First-principles data

compound	system	functional	remark	result
a-Ga2O3	Ga atom (neighbours O at 1.85, 1.92, 1.92, 1.97 and 2.22 Å; nearest metal Ga at 2.95 Å; 3.56 Å from the defect) at an O vacancy (charge +2; the missing O was bonded to 3 Ga; nearest metals Ga at 1.6 Å, Ga at 2.1 Å, Ga at 2.2 Å, Ga at 3.1 Å and Ga at 3.3 Å)	r2SCAN	such values missed their lab check; a learned potential made the glass; includes a lasting rearrangement of the glass	⁷¹Ga C_Q 27.0 MHz; η (EFG) 0.10
amorphous InGaO_x (In/Ga = 1/5)	Ga atom (bonded to 5 O; to 4 O without the defect; 3.93 Å from the defect) at an O vacancy (charge +2; the missing O was bonded to 3 Ga; nearest metals Ga at 1.8 Å, Ga at 1.9 Å, Ga at 3.3 Å, Ga at 3.5 Å and Ga at 3.6 Å)	LAK on r²SCAN geometries	such values missed their lab check; a learned potential made the glass; includes a lasting rearrangement of the glass	⁷¹Ga C_Q 21.8 MHz
a-InGaZnO (In:Ga:Zn = 3:2:1)	Ga atom (bonded to 4 O; 3.41 Å from the defect) at interstitial H (charge +1; as a hydroxyl; nearest metals Ga at 2.4 Å, In at 2.6 Å, Ga at 2.7 Å, Ga at 2.7 Å and In at 3.2 Å)	HSE06 on r²SCAN geometries	such values missed their lab check; a learned potential made the glass; the sign means little, as η is near 1	⁷¹Ga C_Q -24.2 MHz
amorphous InGaO_x (In/Ga = 1/2)	Ga atom (bonded to 4 O; 3.85 Å from the defect) at an O vacancy (charge +2; the missing O was bonded to 3 In and 1 Ga; nearest metals Ga at 2.3 Å, In at 2.3 Å, In at 2.4 Å, In at 2.7 Å and Ga at 2.9 Å)	r2SCAN	such values missed their lab check; a learned potential made the glass	⁷¹Ga C_Q -26.4 MHz; η (EFG) 0.43
a-InGaZnO (In:Ga:Zn = 1:4:1)	Ga atom (bonded to 4 O at 1.85 to 1.88 Å), defect-free quenched configuration #6	HSE06 on r²SCAN geometries	such values missed their lab check; a learned potential made the glass	⁷¹Ga C_Q 17.1 MHz
amorphous GaZnO_x (Ga/Zn = 2/1)	Ga atom (bonded to 4 O at 1.82 to 1.86 Å), defect-free quenched configuration #6	r2SCAN	such values missed their lab check; a learned potential made the glass; the sign means little, as η is near 1	⁷¹Ga C_Q 12.7 MHz; η (EFG) 0.95
a-InGaZnO (In:Ga:Zn = 1:2:1)	Ga atom (bonded to 5 O at 1.88 to 2.00 Å), defect-free quenched configuration #7	HSE06 on r²SCAN geometries	such values missed their lab check; a learned potential made the glass	⁷¹Ga C_Q -9.5 MHz
melt-quenched amorphous InGaZnO4 (quench rate 270 K/ps)	Ga atom (bonded to 4 O; 3.51 Å from the defect) at an O vacancy with one H 2.3 Å away (charge -1; as H on metal; the missing O was bonded to 2 In and 2 Zn; the metals nearest to the vacant site are Zn at 1.6 Å, In at 1.8 Å, Zn at 1.9 Å, In at 2.3 Å and Ga at 3.4 Å)	LAK on r²SCAN geometries	such values missed their lab check; a learned potential made the glass; it may ionize in a larger cell; metals trap two of the electrons, and in HSE06 such forms are almost never as stable as charge +1; the sign means little, as η is near 1	⁷¹Ga C_Q 7.7 MHz
amorphous GaZnO_x (Ga/Zn = 5/1)	Ga atom (bonded to 5 O; 3.54 Å from the defect) at an O vacancy (charge +2; the missing O was bonded to 3 Ga; nearest metals Ga at 1.9 Å, Ga at 2.2 Å, Ga at 2.3 Å, Ga at 3.0 Å and Ga at 3.5 Å)	HSE06 on r²SCAN geometries	such values missed their lab check; a learned potential made the glass	⁷¹Ga C_Q -14.8 MHz
amorphous InGaO_x (In/Ga = 1/1)	Ga atom (bonded to 4 O; to 5 O without the defect; 2.39 Å from the defect) at an O vacancy (charge 0; the missing O was bonded to 3 Ga; nearest metals Ga at 1.5 Å, Ga at 1.6 Å, Ga at 2.4 Å, In at 3.4 Å and Ga at 3.4 Å)	r2SCAN	such values missed their lab check; a learned potential made the glass	⁷¹Ga C_Q 18.3 MHz; η (EFG) 0.49
a-InGaZnO (In:Ga:Zn = 2:1:1)	Ga atom (bonded to 5 O; 2.72 Å from the defect) at an O vacancy with one H 2.1 Å away (charge -1; as H on metal; the missing O was bonded to 2 Ga and 1 Zn; the metals nearest to the vacant site are Ga at 1.6 Å, Zn at 1.9 Å, Ga at 1.9 Å, Ga at 2.7 Å and Zn at 3.4 Å)	r2SCAN	such values missed their lab check; a learned potential made the glass; it may ionize in a larger cell; metals trap two of the electrons, and in HSE06 such forms are almost never as stable as charge +1	⁷¹Ga C_Q 9.1 MHz; η (EFG) 0.72
amorphous Ga-Zn oxide (Ga:Zn = 1:1)	Ga atom (bonded to 4 O; 3.67 Å from the defect) at interstitial H (charge +1; as a hydroxyl; nearest metals Zn at 2.2 Å, Ga at 2.3 Å, Zn at 2.4 Å, Zn at 2.6 Å and Ga at 2.6 Å)	LAK on r²SCAN geometries	such values missed their lab check; a learned potential made the glass; the sign means little, as η is near 1	⁷¹Ga C_Q -12.6 MHz
a-InGaZnO (In:Ga:Zn = 2:3:1)	Ga atom (bonded to 5 O; 3.54 Å from the defect) at an O vacancy holding one H (charge +1; as H on metal; the missing O was bonded to 1 In, 2 Ga and 1 Zn; nearest metals Ga at 2.0 Å, Zn at 2.1 Å, In at 2.3 Å, Ga at 2.4 Å and Ga at 3.4 Å)	HSE06 on r²SCAN geometries	such values missed their lab check; a learned potential made the glass; includes a lasting rearrangement of the glass	⁷¹Ga C_Q -7.4 MHz
amorphous GaZnO_x (Ga/Zn = 1/2)	Ga atom (bonded to 4 O; 2.59 Å from the defect) at interstitial H (charge +1; as a hydroxyl; nearest metals Zn at 2.3 Å, Zn at 2.4 Å, Ga at 2.6 Å, Zn at 2.7 Å and Zn at 3.1 Å)	r2SCAN	such values missed their lab check; a learned potential made the glass; includes a lasting rearrangement of the glass; the sign means little, as η is near 1	⁷¹Ga C_Q -18.1 MHz; η (EFG) 0.92
amorphous In-Ga oxide (In:Ga = 2:1)	Ga atom (bonded to 4 O at 1.80 to 1.90 Å) (the lower in coupling of 2 such), defect-free, quenched sample 4	r2SCAN	such values missed their lab check; a learned potential made the glass	⁷¹Ga C_Q -18.3 MHz; η (EFG) 0.84
amorphous In-Ga-Zn oxide (In:Ga:Zn = 2:1:3)	Ga atom (bonded to 4 O; 3.15 Å from the defect) at interstitial H (charge -1; as H on metal; nearest metals Ga at 1.6 Å, In at 1.9 Å, Zn at 2.7 Å, Zn at 3.0 Å and Ga at 3.2 Å)	HSE06 on r²SCAN geometries	such values missed their lab check; a learned potential made the glass; usually not the lowest form at this charge	⁷¹Ga C_Q 18.4 MHz